1. LaIrAuGe2 (P4/nmm): r²SCAN DOS at E_F 0.49 per eV per atom
2. Ru3Rh3Pt (P63/m): r²SCAN formation energy per atom 0.03 eV atom⁻¹
3. Mg3Ni7B2 (R-3m): r²SCAN (remark: metallic, and in good metals electrons carry most of the heat) ratio of bulk to shear moduli (K/G) 2.08, longitudinal sound velocity v_L 6.31 km/s, speed of sound (transverse waves) 3.42 km/s, Debye sound velocity v_D 3.81 km/s, Debye temperature T_D 501 K, theoretical minimum κ_L 1.4 W/(m·K)
4. CsPuCl6 (C2/m): r2SCAN+rVV10 n-type DOS effective mass 27 m_0, 300 K effective density of conduction-band states N_C 3.6e+21 cm^-3, energy offset of the next same-spin conduction band 0.16 eV, effective mass of a hole (m*_h) 9.9 m_0, valence-band density-of-states effective mass 11 m_0, N_V (300 K) 8.6e+20 cm^-3
5. UAs2S6 (P42/m): r2SCAN+rVV10 E_hull 136 meV per atom, cohesion energy 3.98 eV atom⁻¹, ρ 4.02 g/cm³, formation enthalpy with spin-orbit coupling -0.597 eV atom⁻¹
6. K2USbO6 (Fm-3m): r2SCAN+U n-type DOS effective mass 4.1 m_0, 300 K effective density of conduction-band states N_C 2e+20 cm^-3, energy offset of the next same-spin conduction band 0.15 eV, valence-band density-of-states effective mass 39 m_0, N_V (300 K) 6e+21 cm^-3, valence-band separation E_v1 − E_v2 within the VBM spin channel 0.79 eV
7. K2NbCl6 (P4/mnc): r2SCAN+rVV10 formation energy per atom -1.97 eV atom⁻¹ [experimental value: K2NbCl6 (Fm-3m): formation enthalpy -1.836 eV/atom]
8. Au5In (R32): r²SCAN average imaginary part of the interband relative permittivity (800–2500 nm) 37
9. SrCaSn2P2 (P4mm): r2SCAN+rVV10 mean atomic volume 26.8 Å^3/atom
10. LiCdSBr (P3m1): r2SCAN+rVV10 principal EFG component V_zz at the S site -6.64 ×10²¹ V/m², asymmetry parameter of the electric field gradient at S 0.00, size of the S NMR quadrupolar coupling C_Q 11.1 MHz, position of the highest-frequency peak in the sulfur NQR spectrum 5.57 MHz, principal EFG component V_zz at the Br site 7.97 ×10²¹ V/m², asymmetry parameter of the electric field gradient at Br 0.00
11. ErV6Sn6 (P6/mmm): r²SCAN stiffness coefficient c11 254 GPa, stiffness coefficient c12 75.4 GPa, stiffness coefficient c13 59.9 GPa, stiffness coefficient c33 268 GPa, stiffness coefficient c44 79.7 GPa
12. YRh5Sb2 (Immm): r²SCAN L* 83, CIELAB a* -4, CIE b* 9, C*_ab 9
13. Li3Tl3VCl8 (R-3m): HSE06 max abs(m) in V atomic spheres 2.53 Bohr magnetons
14. Tb2GeNbN5 (Cmc21): r²SCAN valence-band separation E_v1 − E_v2 0.03 eV
15. Fr2Zr(PO4)2 (P-3m1): r²SCAN theoretical energy band gap 4.76 eV
16. Ca2Nb2O7 (P-1): r²SCAN effective mass m_n* for electrons 17° away from [1−10] 9.3 m_0, effective mass of electrons at an angle of 20° to the crystallographic b axis 11 m_0, electron effective mass along a direction 7° from [001] 32 m_0